Simulation summary

Task: estimate the SCAN result for Sc2YAlO6 in P-6m2.
Answer: formation energy per atom -3.58 eV atom⁻¹